β-Si3N4(0001) termination carrying 6.0 NH2 + 6.0 NH per nm², surface N atom (bonded to H and Si, and to Si of the adsorbate; donating an H bond to N; level with the adsorbate-free surface's top heavy atom) beside the adsorbed product of the step N-SiH2I* + NH3 → N-SiH2(NH2)* + HI (earlier: SiH2I2 binds at N-H and loses I as HI), coverage 0.67 × 10¹⁴ cm⁻²; HSE06 ΔSCF on r2SCAN+rVV10 geometries (remark: its lab check passed, but had no case like this; the product may have lower forms); core-level N 1s binding energy (from the vacuum level of the adsorbate-free surface, calibrated to one measured line) 401.49 eV; core-level N 1s binding-energy shift (relative to the substrate's own line) 1.05 eV
dried amorphous SiO2, with strained, exposed Si and 1.4 free OH per nm², N atom (bonded to H and 2 Si, and to Si of the surface) of intact adsorbed SiMe3(NHSiMe3), coverage 0.69 per nm²; r2SCAN ΔSCF on r2SCAN+rVV10 geometries (remark: its lab check passed, but had no case like this; one small patch, and a learned potential made the glass; the surface is metastable, as it has a lower form); core-level N 1s binding energy (from the vacuum level of the adsorbate-free surface, calibrated to one measured line) 405.33 eV